compound & symmetry & case & functional & remark & result & observed \\
\hline
TiIrMgAl & F-43m & - & PBEsol+DMFT & - & computed bandgap 0.88 eV & - \\
Li3Ag2AuAt6 & P31m & - & r²SCAN & - & a-axis lattice constant 8.233 Å; length of lattice vector c 7.629 Å; crystal density 6.280 g/cm³; mean nearest-neighbour distance 2.882 Å & - \\
V6Mo3Mn2Cr & Cmmm & - & GGA-PBEsol & - & V/N 12.9 A^3/atom & - \\
Cd1 O8 Sn3 Zn1 & Cm & - & HSE & - & m$_e$* 0.27 m_e & - \\
Al1 Ga4 In2 N7 & Imm2 & - & GFN1-xTB (tight binding) & - & G$_H$ 43.55 GPa; Young's modulus (Voigt–Reuss–Hill average) 113.0 GPa; VRH Poisson's ratio 0.297; calculated Vickers hardness (empirical relation) 6.576 GPa; v$_L$ (polycrystal) 5.279 km/s; polycrystalline transverse sound velocity 2.836 km/s & - \\
Al3 As3 Ga1 P1 & Pmm2 & - & HSE & - & computed bandgap 2.01 eV & - \\
half-Heusler ZrPtSn & - & [001] axis strained uniaxially by -1.5% & HSE & - & computed bandgap 1.25 eV & - \\
cubic GaN & - & shear strain of +1.2% between the [110] and [001] directions & GGA-PBEsol & - & computed bandgap 1.70 eV & unstrained GaN (zincblende, F-43m): band gap 3.3 eV (low temperature) \\
double perovskite CaHe$_2$ZrF$_6$ & - & - & GGA-PBEsol & - & VRH Poisson's ratio 0.320; v$_L$ (polycrystal) 5.808 km/s; polycrystalline transverse sound velocity 2.988 km/s; Debye temperature (elastic) 399.8 K & - \\
As1 In6 P2 Sb3 & P3m1 & - & PET-OMat-S (machine-learned potential) & - & elastic stiffness coefficient c$_{44}$ 16.92 GPa; VRH Poisson's ratio 0.294; calculated Vickers hardness (empirical relation) 3.019 GPa; v$_L$ (polycrystal) 3.645 km/s; polycrystalline transverse sound velocity 1.968 km/s; Debye temperature (elastic) 206.2 K & - \\
ordered Ge$_{0.25}$Sn$_{0.625}$Si$_{0.125}$ & Cmm2 & -3% equibiaxial strain in (001) & SevenNet-0 (machine-learned potential) & without LO-TO splitting & highest phonon wavenumber at q = 0 (without LO–TO splitting) 345 cm⁻¹ & - \\
Br2 Cl1 Rb3 & P-3m1 & - & LDA & - & elastic stiffness coefficient c$_{13}$ 18.36 GPa; elastic stiffness coefficient c$_{33}$ 26.91 GPa; elastic stiffness coefficient c$_{44}$ 17.36 GPa; VRH Poisson's ratio 0.314; v$_L$ (polycrystal) 3.073 km/s; polycrystalline transverse sound velocity 1.602 km/s & - \\
Co3 Nb2 Ni1 Si4 & C222 & - & r²SCAN & - & ΔH$_{mix}$ relative to NbNi$_2$Si$_2$ (I4/mmm) and NbCo$_2$Si$_2$ (I4/mmm) 6.577 meV atom⁻¹; VRH Poisson's ratio 0.280; v$_L$ (polycrystal) 7.212 km/s; polycrystalline transverse sound velocity 3.989 km/s; Debye temperature (elastic) 568.2 K & - \\
Cs1 Na2 Sb1 & Fm-3m & - & AM05 & - & directional harmonic mean hole mass ⟨1/m$_h$*⟩⁻¹ 0.199 m_e; G$_H$ 8.31 GPa; Young's modulus (Voigt–Reuss–Hill average) 21.53 GPa; elastic stiffness coefficient c$_{11}$ 35.64 GPa; elastic stiffness coefficient c$_{12}$ 8.47 GPa & - \\
Hf2 N4 Zr1 & C2/m & - & SevenNet-l3i5 (machine-learned potential) & - & V/N 13.5 A^3/atom & - \\
As1 Cl1 Se1 & P3m1 & - & rVV10 & - & m$_e$* 0.30 m_e & - \\
SiCl3 & R-3 & - & SCAN+rVV10 & - & computed bandgap 5.44 eV & - \\
Al2 C2 Ca1 & P-3m1 & - & r²SCAN+SOC & - & V/N 13.0 A^3/atom & - \\
Nb2 O5 & P2$_1$/m & - & SCAN+rVV10 & - & E$_{form}$ -2.94 eV/atom & Nb2 O5 (phase not stated): formation enthalpy -463.2 kcal/mol (298 K) \\
ordered TiGe$_{0.5}$Si$_{1.5}$ & P4/nmm & - & GGA-PBEsol & - & V/N 14.4 A^3/atom & - \\
Ge1 O4 Ti1 & Cmmm & at 15 GPa & r²SCAN & - & V/N 9.4 A^3/atom & - \\
Cu2 In2 S1 Te3 & C2 & - & mBEEF & - & directional harmonic mean hole mass ⟨1/m$_h$*⟩⁻¹ 0.357 m_e & - \\
Co4 In1 Mn1 Tl2 & Pmmm & - & AM05 & - & computed bandgap 0.00 eV & - \\
F3 H1 Si1 & Cmc2$_1$ & at 6 GPa & HSE06+D3 & - & softest optical mode frequency at q = 0 (negative if unstable) 80.27 cm⁻¹ & - \\
O4 Si1 Sr2 & P2$_1$/m & - & r²SCAN+rVV10 & - & computed bandgap 5.30 eV & - \\
O5 Ta2 & C2/m & +2% biaxial (100) strain at constant perpendicular cell length & GGA-PBEsol & - & E$_{strain}$ 8.511 meV atom⁻¹; mean in-plane normal stress in the tension-positive convention 3.703 GPa & - \\
AlZn3 & R-3m & +1.5% biaxial strain in the (0001) plane & GGA-PBEsol & - & V/N 15.0 A^3/atom & - \\
C11b MoGe$_2$ & - & [100] axis strained uniaxially by -2.4% & HSE & - & computed bandgap 0.00 eV & unstrained MoGe2 (phase not stated): band gap 0 eV (metallic, no gap) \\
ZrS2Br2 & C2/m & -1% biaxial strain in the (001) plane & HSE06+D3 & - & computed direct gap E$_g$,dir 2.426 eV; E$_{strain}$ 1.491 meV atom⁻¹; mean in-plane normal stress in the tension-positive convention -0.832 GPa & - \\
Cd1 O3 Sn1 & P2$_1$/m & - & r²SCAN & - & V/N 15.0 A^3/atom & - \\
Hf2 Pt1 Se6 & R-3 & - & r²SCAN+D3(BJ)+SOC & doubtful & m$_e$* 1.02 m_e & - \\
Cu2GaBTe4 & I-4 & +0.5% uniaxial strain along [100] & GGA-PBEsol & doubtful & average ε$_∞$ 13.20; mean long-wavelength refractive index 3.633 & - \\